Calculated properties

We ran a fit to the RPA's screening (on r2SCAN's bands) on K2TlCl3 (space group Cmcm) and found that its range-separation parameter of the model dielectric function is 1.21 Å⁻¹.